Simulation summary

An O atom (bonded to 2 In and 1 Zn; 3.58 Å from the defect) at interstitial H (charge -1; as a hydroxyl; nearest metals In at 2.6 Å, Ga at 2.6 Å, Ga at 3.1 Å, In at 3.3 Å and Ga at 3.4 Å) in amorphous InGaZnO4 of low density (5.53 g/cm³) was studied in HSE06 on r2SCAN geometries (remark: such values missed their lab check; a learned potential made the glass; metals trap two of the electrons, and in HSE06 such forms are almost never as stable as charge +1), where its oxygen-17 quadrupolar coupling C_Q equals 5.44 MHz.